Calculations on rhombohedral NaCd<sub>4</sub>As<sub>3</sub> (11-20) (space group R-3m, No. 166) (11.1 Å slab) with SOGGA yield a density of states within about 0.2 eV of the Fermi level of 0.086 states/eV per atom.
With MVS, we obtain for the (100) surface of BaMgPt2Al (space group I-4m2) (4.3 Å film) (remark: doubtful) a density of states within about 0.2 eV of the Fermi level of 0.497 states/eV per atom.